Computed values

We ran PBEsol+D3 on CdCu2GeS2Se2 [#1] and found that its energy relative to the composition-weighted average of Cu2CdGeSe4 and Cu2CdGeS4 in their I-4 forms is 1.687 meV/atom.
We ran hybrid DFT (HSE06) on CdCu2GeS3Se [#1] (remark: doubtful: it includes the strain energy of another functional's geometry) and found that its energy relative to the composition-weighted average of Cu2CdGeSe4 and Cu2CdGeS4 in their I-4 forms is 4.115 meV/atom.